Calculated properties

compound	symmetry	system	method	remark	result
TaMnGa2	No. 123	neutral Ga-on-Mn antisite, supercell size: 32 atoms	PBEsol+DMFT	-	largest local d moment surviving at long times in the paramagnet 3.123 Bohr magnetons; largest instantaneous d-shell moment m_inst 3.360 Bohr magnetons
Ru2Co7Cu7	P3m1	-	PBEsol+DMFT	-	largest local d moment surviving at long times in the paramagnet 1.078 Bohr magnetons; largest instantaneous d-shell moment m_inst 1.693 Bohr magnetons
MnAsSe	-	(001) film, about 8 Å thick (on the ordered crystal's own axes)	PBEsol+DMFT	-	largest local d moment surviving at long times in the paramagnet 2.818 Bohr magnetons; largest instantaneous d-shell moment m_inst 3.135 Bohr magnetons
CsFeGaF6	No. 149	-	PBEsol+DMFT	-	largest local d moment surviving at long times in the paramagnet 3.926 Bohr magnetons; largest instantaneous d-shell moment m_inst 3.935 Bohr magnetons
Ni3Sb	No. 139	-	PBEsol+DMFT	-	largest local d moment surviving at long times in the paramagnet 0.103 Bohr magnetons; largest instantaneous d-shell moment m_inst 0.994 Bohr magnetons; effective mass enhancement 1.487
CoTe2 (cobalt ditelluride)	No. 12	-	PBEsol+DMFT	-	largest local d moment surviving at long times in the paramagnet 0.196 Bohr magnetons; largest instantaneous d-shell moment m_inst 1.371 Bohr magnetons; effective mass enhancement 1.317
Cu3AgBi2O8	P-1	-	PBEsol+DMFT	-	largest local d moment surviving at long times in the paramagnet 0.439 Bohr magnetons; largest instantaneous d-shell moment m_inst 0.865 Bohr magnetons; effective mass enhancement 2.374
FePt3Ni8	P2/m	-	PBEsol+DMFT	-	largest local d moment surviving at long times in the paramagnet 2.706 Bohr magnetons; largest instantaneous d-shell moment m_inst 2.898 Bohr magnetons
KRb2MoSe4	No. 121	-	PBEsol+DMFT	-	largest local d moment surviving at long times in the paramagnet 0.854 Bohr magnetons; largest instantaneous d-shell moment m_inst 1.892 Bohr magnetons; effective mass enhancement 1.560
Ti4CrAlN2	No. 187	-	PBEsol+DMFT	-	largest local d moment surviving at long times in the paramagnet 3.725 Bohr magnetons; largest instantaneous d-shell moment m_inst 3.952 Bohr magnetons
Y2Co2Ga	No. 127	neutral Ga vacancy, supercell size: 30 atoms	PBEsol+DMFT	-	largest local d moment surviving at long times in the paramagnet 0.351 Bohr magnetons; largest instantaneous d-shell moment m_inst 1.455 Bohr magnetons
V5S8 (pentavanadium octasulfide)	No. 12	vanadium-site Nb (site 3 of 3), 1 in every 10 substituted	PBEsol+DMFT	-	largest local d moment surviving at long times in the paramagnet 1.984 Bohr magnetons; largest instantaneous d-shell moment m_inst 2.416 Bohr magnetons
Zr4NiS8	No. 12	-	PBEsol+DMFT	-	largest local d moment surviving at long times in the paramagnet 0.462 Bohr magnetons; largest instantaneous d-shell moment m_inst 1.055 Bohr magnetons
Cr3N	No. 182	-	PBEsol+DMFT	-	largest local d moment surviving at long times in the paramagnet 0.380 Bohr magnetons; largest instantaneous d-shell moment m_inst 2.063 Bohr magnetons; effective mass enhancement 1.489
MoPd6Al	P4/mmm	neutral Mo vacancy, 32-atom cell	PBEsol+DMFT	-	largest local d moment surviving at long times in the paramagnet 0.286 Bohr magnetons; largest instantaneous d-shell moment m_inst 1.862 Bohr magnetons
FeCo4Pd6Cu	No. 25	-	PBEsol+DMFT	-	largest local d moment surviving at long times in the paramagnet 2.889 Bohr magnetons; largest instantaneous d-shell moment m_inst 3.012 Bohr magnetons
CoNi	No. 187	Ni-site Au, 12.5% Au doping	PBEsol+DMFT	-	largest local d moment surviving at long times in the paramagnet 1.026 Bohr magnetons; largest instantaneous d-shell moment m_inst 1.677 Bohr magnetons
Ti5CrN6(010)	No. 12	13.3 Å thick film	PBEsol+DMFT	not the ground state	largest local d moment surviving at long times in the paramagnet 1.611 Bohr magnetons; largest instantaneous d-shell moment m_inst 2.244 Bohr magnetons
Tl2MnSiSe4	No. 121	neutral Tl-on-Si antisite, supercell size: 32 atoms	PBEsol+DMFT	not the ground state	largest local d moment surviving at long times in the paramagnet 4.718 Bohr magnetons; largest instantaneous d-shell moment m_inst 4.750 Bohr magnetons
Hf2VN3(10-10)	No. 164	5.4 Å thick film	PBEsol+DMFT	-	largest local d moment surviving at long times in the paramagnet 0.123 Bohr magnetons; largest instantaneous d-shell moment m_inst 1.676 Bohr magnetons
Fe2Co3PtNi2	No. 65	-	PBEsol+DMFT	-	largest local d moment surviving at long times in the paramagnet 2.469 Bohr magnetons; largest instantaneous d-shell moment m_inst 2.731 Bohr magnetons
Hf3V2Se9Te	P3m1	neutral O interstitial, 45-atom cell	PBEsol+DMFT	-	largest local d moment surviving at long times in the paramagnet 1.887 Bohr magnetons; largest instantaneous d-shell moment m_inst 2.477 Bohr magnetons
NbCrP(10-10)	No. 189	11.0 Å thick film	PBEsol+DMFT	-	largest local d moment surviving at long times in the paramagnet 0.974 Bohr magnetons; largest instantaneous d-shell moment m_inst 2.267 Bohr magnetons; effective mass enhancement 1.451
RhCo2Pt	-	(100) film, about 7 Å thick	PBEsol+DMFT	-	largest local d moment surviving at long times in the paramagnet 1.641 Bohr magnetons; largest instantaneous d-shell moment m_inst 1.909 Bohr magnetons; effective mass enhancement 3.611
NiC2N2S2	No. 12	-	PBEsol+DMFT	-	largest local d moment surviving at long times in the paramagnet 1.748 Bohr magnetons; largest instantaneous d-shell moment m_inst 1.833 Bohr magnetons
CrAu6In	No. 123	Cr-site Co, 1 in every 4 substituted	PBEsol+DMFT	not the ground state	largest local d moment surviving at long times in the paramagnet 4.520 Bohr magnetons; largest instantaneous d-shell moment m_inst 4.577 Bohr magnetons
Mn3Ni	No. 139	-	PBEsol+DMFT	-	largest local d moment surviving at long times in the paramagnet 1.058 Bohr magnetons; largest instantaneous d-shell moment m_inst 2.314 Bohr magnetons; effective mass enhancement 2.176
Co2PtCu4Al3	No. 156	neutral Cu-on-Co antisite (11-fold site), supercell size: 30 atoms	PBEsol+DMFT	-	largest local d moment surviving at long times in the paramagnet 0.859 Bohr magnetons; largest instantaneous d-shell moment m_inst 1.548 Bohr magnetons
A15 V3Ge	Pm-3n	-	PBEsol+DMFT	-	largest local d moment surviving at long times in the paramagnet 0.314 Bohr magnetons; largest instantaneous d-shell moment m_inst 1.886 Bohr magnetons
V3NiO8	No. 5	-	PBEsol+DMFT	-	largest local d moment surviving at long times in the paramagnet 1.866 Bohr magnetons; largest instantaneous d-shell moment m_inst 1.930 Bohr magnetons
K2NiF4-type Rb2NiF4	-	Ni-site Fe, 1 in every 4 substituted	PBEsol+DMFT	-	largest local d moment surviving at long times in the paramagnet 3.905 Bohr magnetons; largest instantaneous d-shell moment m_inst 3.917 Bohr magnetons
Mn3FeAl4	No. 123	Fe-site Zn, 1 in every 4 substituted	PBEsol+DMFT	-	largest local d moment surviving at long times in the paramagnet 2.350 Bohr magnetons; largest instantaneous d-shell moment m_inst 2.808 Bohr magnetons